Computed values

compound	system	functional	remark	share of the named motion in the band [%]
OH-terminated α-cristobalite SiO₂(101) with 4.9 single Si-OH groups per nm²	band of the symmetric Si-Cl stretch of Cl bonded to Si (mixed with the skeletal bend at Si bonded to C, two Cl and O; one mode per cell) at the reacting site after the step O-H* + Si(nPr)Cl3 → O-Si(nPr)Cl2* + HCl, cell area 1.6 nm²	r2SCAN+rVV10	the product may have lower forms; less sure, as it couples to atoms that were held	65
amorphous InGaZnO₄ slab bearing 6.9 OH per square nanometer of surface	band of the rock of CH3 bonded to C (mixed with the C-C stretch of CH3 bonded to C; the highest in wavenumber of 3 such; one mode per cell) at the reacting site before the step O-SiH2(NHtBu)* + H2O → O-SiH2(OH)* + tBuNH2 (earlier: SiH2(NHtBu)2 binds at O-H and loses NHtBu as tBuNH2), cell area 1.2 nm²	r2SCAN+rVV10	one small patch, and a learned potential made the glass	51